Calculated properties

crystal, symmetry, case, theory, remark, result
bare Ir(111), -, "band of the skeletal bend at CH bonded to two C and Co (mixed with the antisymmetric Co-C stretch of CH bonded to two C and Co; the lower in wavenumber of 2 such; 2 modes per cell) at the reacting site after the step CoCp(CO)2 → Co(C5H5)(CO)* + CO*, 1.0 nm² cell", PBEsol, such values missed their lab check in r2SCAN+rVV10; the product may have lower forms, harmonic band position averaged over modes with intensities as weights 568 1/cm
monoclinic hafnium oxide, P2_1/c, "Li on the Hf site, charge -1, C1 symmetry, local vibrational mode: the only one, mainly a stretch of O-O", r²SCAN, "its lab check passed, but had no case like this; may lie within the host's longitudinal optical band", harmonic frequency ω 863 1/cm; ¹⁸O-labelled mode wavenumber in the harmonic approximation (label replacing the ¹⁶O of the defect) 839 1/cm; harmonic vibrational frequency with one ¹⁶O atom 1.49 Å from the defect's O replaced by ¹⁸O 838 1/cm
wurtzite aluminum nitride, P6_3mc, "N–Si complex (N_i–Si_Al), charge +1, Cs symmetry, local vibrational mode: the highest of 2, mainly a stretch of N-N", RPBE at r²SCAN's lattice, -, harmonic frequency ω 1305 1/cm
hydroxylated (101) face of α-cristobalite SiO2 with 4.9 OH nm⁻² present as single silanols, -, "band of the umbrella of CH3 bonded to N (mixed with the antisymmetric deformation of CH3 bonded to N; 7 modes per cell) at the reacting site after the step Mg-O-H* + Hf(NMe2)4 → Mg-O-Hf(NMe2)3* + HNMe2 (earlier: MgCp2 binds at O-H and loses Cp as CpH, then H2O replaces the grafted group's Cp with OH, releasing CpH), A_cell = 1.6 nm²", r²SCAN+rVV10, such values missed their lab check in r2SCAN+rVV10; the product may have lower forms, harmonic band position averaged over modes with intensities as weights 1452 1/cm; ω_harm (D in place of H) 1093 1/cm
zinc-blende GaAs, F-43m, "C on As's site next to Se on As's site, charge 0, Cs symmetry, local vibrational mode: the highest of 3, mainly a stretch of Ga-C", PBEsol at r²SCAN's lattice, -, harmonic wavenumber for a supercell of 64 lattice sites with single-k-point sampling 567 1/cm
"OH/H-terminated Ge(100)-(2×1) (one of each per dimer, all OH on the same side of the dimer row)", -, "band of the Ge-O stretch of OH bonded to Ge (3 modes per cell) at the reacting site after the step O-H* + SiMe3(NMe2) → O-SiMe3* + HNMe2, A_cell = 1.3 nm²", r²SCAN+rVV10, the product may have lower forms, harmonic band position averaged over modes with intensities as weights 654 1/cm; ω_harm (D in place of H) 642 1/cm
hexagonal lanthanum oxide, -, "H–Y complex (H_i–Y_La), charge +1, C1 symmetry, local vibrational mode: the 2nd highest of 3, a bend or wag of H across its bond to O", HSE06 at r²SCAN's lattice, -, harmonic frequency ω 1111 1/cm
wurtzite gallium nitride, -, "Si–Li complex (Si_Ga–Li_Ga), charge 0, Cs symmetry, local vibrational mode: the 5th highest of 11, mostly of atoms other than the defect's Si and Li, in a phonon gap", r²SCAN, "its lab check passed, but had no case like this", harmonic frequency ω 486 1/cm; ω_harm (defect ²⁸Si → ³⁰Si) 485 1/cm; vibrational frequency in the harmonic approximation with lithium-6 rather than lithium-7 in the defect centre 487 1/cm; harmonic LVM frequency for ¹⁵N instead of ¹⁴N at one nitrogen located 1.73 Å from the defect silicon 479 1/cm
cubic indium phosphide, F-43m, "P on the In site, charge 0, C3v symmetry, local vibrational mode: the 3rd highest of 6, mostly of atoms other than the defect's P, in a phonon gap", r²SCAN, "its lab check passed, but had no case like this", harmonic frequency ω 274 1/cm; harmonic wavenumber for a supercell of 64 lattice sites with single-k-point sampling 274 1/cm
bare Ru(0001), -, "band of the scissor of CH2 bonded to C and two Ru (2 modes per cell) at the reacting site after the step Et* → CH2=CH2* + H* (earlier: Et is adsorbed alone), 1.0 nm² cell", PBEsol, such values missed their lab check in r2SCAN+rVV10; the product may have lower forms, harmonic band position averaged over modes with intensities as weights 1396 1/cm
bare Mo(110), -, "band of the C-H stretch of CH3 bonded to Mo and Si (the 2nd highest in wavenumber of 3 such; one mode per cell) at the reacting site before the step F* + SiMe3* → SiMe3F (earlier: SiMe3F dissociates at its bond to F), 1.1 nm² cell", r²SCAN+rVV10, such values missed their lab check in r2SCAN+rVV10, harmonic frequency ω 2672 1/cm; 0→1 transition wavenumber (Morse oscillator estimate) 2541 1/cm; ω_harm (D in place of H) 1950 1/cm
wurtzite zinc oxide, P6_3mc, "Cu–Al complex (Cu_Zn–Al_Zn), charge 0, C1 symmetry, local vibrational mode: the 2nd highest of 7, mainly a stretch of O-Al", PBEsol at r²SCAN's lattice, "its lab check passed, but had no case like this; the structure may be metastable in r2SCAN", harmonic frequency ω 658 1/cm